Computed values

Formula, Space group, System, Theory, Remark, "Nb-rich equilibrium activation enthalpy of diffusion via V_Nb, with its most stable site as the zero of energy [eV]", "Activation energy for Nb-vacancy-mediated diffusion at equilibrium under N-rich conditions, referenced to the most stable site [eV]"
Nb2N, "P-31m, #162", "solute Ru atoms, Δμi ≤ 0 and vacancy E_f ≥ 0 as the only bounds on the rich limits, no limits from other compounds", optB86b-vdW on r²SCAN geometries, the same calculation in r2SCAN missed its lab check; this route is in doubt, 5.57, 3.99